First-principles data

* La2InI2 (space group P-3m1, trigonal): r²SCAN+rVV10 crystal density 5.52 g cm⁻³, cohesive energy E_c 4.00 eV/atom, density of states at the Fermi energy 0.44 per eV per atom
* Rb2Sn2O3 (space group R-3m, rhombohedral): PBE crystal density 4.39 g cm⁻³, formation energy with respect to competing phases -64 meV atom⁻¹, cohesive energy E_c 3.88 eV/atom
* La7As2Se6 (space group Fm-3m, cubic): r2SCAN crystal density 5.76 g cm⁻³, formation energy with respect to competing phases 12 meV atom⁻¹, cohesive energy E_c 5.42 eV/atom, density of states at the Fermi energy 0.36 per eV per atom
* Hg2IBr (space group I4mm, tetragonal): r²SCAN+D4 crystal density 7.51 g cm⁻³, formation energy with respect to competing phases 4 meV atom⁻¹
* Ti3Rh2In3 (space group P-62m, hexagonal): r2SCAN crystal density 8.19 g cm⁻³, formation energy with respect to competing phases -22 meV atom⁻¹, cohesive energy E_c 4.57 eV/atom, density of states at the Fermi energy 0.41 per eV per atom
* Cr8O11 (space group P2): r²SCAN+U crystal density 5.10 g cm⁻³, formation energy with respect to competing phases 90 meV atom⁻¹
* NdRhSi (space group I4_1md, tetragonal): r2SCAN crystal density 7.29 g cm⁻³, formation energy with respect to competing phases 33 meV atom⁻¹, density of states at the Fermi energy 0.53 per eV per atom
* Ra2BaUO6 (space group P-1, triclinic): r2SCAN crystal density 7.26 g cm⁻³, cohesive energy E_c 5.93 eV/atom
* ScZrNi (space group Fmmm, orthorhombic): PBE crystal density 5.80 g cm⁻³, cohesive energy E_c 5.33 eV/atom, density of states at the Fermi energy 1.25 per eV per atom
* TaBr5 (space group C2/m): rev-vdW-DF2 crystal density 5.18 g cm⁻³, formation energy with respect to competing phases -163 meV atom⁻¹; vs experiment: TaBr5 (orthorhombic): density = 4.989 g/cm³
* Fr2Rb2V3F10 (space group I4/mmm): r²SCAN+U crystal density 5.59 g cm⁻³, formation energy with respect to competing phases 34 meV atom⁻¹
* pyrite copper disulphide: r2SCAN crystal density 4.38 g cm⁻³, cohesive energy E_c 3.45 eV/atom, density of states at the Fermi energy 0.481 per eV per atom; vs experiment: density = 4.24 g/cm³ (pyrite type)
* VFe2Ru (space group F-43m, cubic): r2SCAN crystal density 8.65 g cm⁻³, formation energy with respect to competing phases 30 meV atom⁻¹, cohesive energy E_c 5.22 eV/atom, density of states at the Fermi energy 0.36 per eV per atom
* RbBe2F5 (space group P31m): r²SCAN+rVV10 crystal density 3.18 g cm⁻³, formation energy with respect to competing phases 12 meV atom⁻¹, cohesive energy E_c 5.08 eV/atom
* CeHg3Cd2Zn (space group Fmm2, orthorhombic): PBE crystal density 10.46 g cm⁻³, formation energy with respect to competing phases 74 meV atom⁻¹, cohesive energy E_c 1.22 eV/atom, density of states at the Fermi energy 1.15 per eV per atom
* In2TiBr6 (space group R-3, rhombohedral): r²SCAN+rVV10 crystal density 4.70 g cm⁻³, formation energy with respect to competing phases 11 meV atom⁻¹, cohesive energy E_c 3.21 eV/atom
* TlPbGaF6 (space group P3, trigonal): PBE crystal density 6.97 g cm⁻³, formation energy with respect to competing phases 48 meV atom⁻¹, cohesive energy E_c 3.94 eV/atom
* LiW3Se3 (space group Pmna): r2SCAN crystal density 8.49 g cm⁻³, formation energy with respect to competing phases 125 meV atom⁻¹, cohesive energy E_c 5.24 eV/atom
* SrTi2O2 (space group R-3m, rhombohedral): r2SCAN crystal density 5.31 g cm⁻³, formation energy with respect to competing phases 226 meV atom⁻¹, cohesive energy E_c 5.53 eV/atom, density of states at the Fermi energy 0.25 per eV per atom
* RbLaCu2O4 (space group P4/mmm): r2SCAN crystal density 5.88 g cm⁻³, formation energy with respect to competing phases 26 meV atom⁻¹, cohesive energy E_c 4.79 eV/atom
* CsNaTe2 (space group I4/mcm, tetragonal): r²SCAN+rVV10 crystal density 4.14 g cm⁻³, formation energy with respect to competing phases 140 meV atom⁻¹, cohesive energy E_c 2.58 eV/atom
* Zr5AlSn3 (space group P6_3/mcm, hexagonal): PBE crystal density 7.14 g cm⁻³, formation energy with respect to competing phases -35 meV atom⁻¹, cohesive energy E_c 5.48 eV/atom, density of states at the Fermi energy 0.69 per eV per atom
* NiOsO4 (space group Cmmm): r2SCAN crystal density 8.51 g cm⁻³, formation energy with respect to competing phases -40 meV atom⁻¹, cohesive energy E_c 5.19 eV/atom, density of states at the Fermi energy 0.29 per eV per atom
* CsTlHgSe2 (space group Pmc2_1, orthorhombic): r²SCAN+rVV10 crystal density 7.00 g cm⁻³, formation energy with respect to competing phases 59 meV atom⁻¹, cohesive energy E_c 2.52 eV/atom
* Hg3O2I (space group C2/m): r²SCAN+D4 crystal density 9.05 g cm⁻³, formation energy with respect to competing phases 45 meV atom⁻¹
* Cs3Ag3Sb2 (space group R-3m, rhombohedral): r2SCAN crystal density 5.31 g cm⁻³, formation energy with respect to competing phases -28 meV atom⁻¹, cohesive energy E_c 2.40 eV/atom
* perovskite calcium metastannate: r2SCAN crystal density 5.55 g cm⁻³, cohesive energy E_c 5.19 eV/atom; vs experiment: density = 5.572 g/cm³ (perovskite type, X-ray cell volume)
* Ti2Al3C4 (space group P6_3/mmc, hexagonal): PBE crystal density 3.81 g cm⁻³, cohesive energy E_c 6.20 eV/atom, density of states at the Fermi energy 0.15 per eV per atom
* BaTcSbF (space group P4/nmm, tetragonal): r2SCAN crystal density 6.74 g cm⁻³, formation energy with respect to competing phases 126 meV atom⁻¹, cohesive energy E_c 4.72 eV/atom, density of states at the Fermi energy 0.31 per eV per atom
* LiWS2 (space group P21/m): r2SCAN crystal density 6.89 g cm⁻³, formation energy with respect to competing phases 105 meV atom⁻¹, cohesive energy E_c 4.84 eV/atom, density of states at the Fermi energy 0.16 per eV per atom
* Cs2TlSrBr5 (space group P2_1/m, monoclinic): r²SCAN+rVV10 crystal density 4.61 g cm⁻³, formation energy with respect to competing phases 56 meV atom⁻¹, cohesive energy E_c 3.37 eV/atom
* CrSbTe (space group Pca21): r²SCAN+rVV10 crystal density 6.85 g cm⁻³, cohesive energy E_c 3.29 eV/atom